Simulation summary

[PBEsol] MnAl5 in P-62m, (10-10) surface plane, 16.2 Å thick: surface formation energy = 1.45 J m-2
[r2SCAN+rVV10] Zr2TaGe6 in C222, (0 0 1) surface plane, 6.9 Å thick: surface formation energy = 1.81 J m-2
[EAM (force field)] Mg2CuAl in P4mm, (1 1 0) surface plane, 8.5 Å thick: surface formation energy = 0.68 J m-2
[N12] Mo2GaC in R3m, (11-20) surface plane, 9.0 Å thick (remark: doubtful: it includes the strain energy of another functional's geometry): surface formation energy = 2.59 J m-2
[PBEsol] In3Al2P3As2 in Imm2, (1 0 0) surface plane, 6.1 Å thick: surface formation energy = 0.76 J m-2
[HSE06] Au5Cu4Ge in P4/mmm, (1 1 0) surface plane, 8.8 Å thick (remark: doubtful: it includes the strain energy of another functional's geometry): surface formation energy = 0.92 J m-2
[WC] Rh in R-3m, (0001) surface, 19.6 Å film (remark: doubtful: it includes the strain energy of another functional's geometry): surface formation energy = 2.28 J m-2
[HSE06] Nb4AuSiC2 in P-6m2, (11-20) surface plane, 7.9 Å thick (remark: doubtful: it includes the strain energy of another functional's geometry): surface formation energy = 2.51 J m-2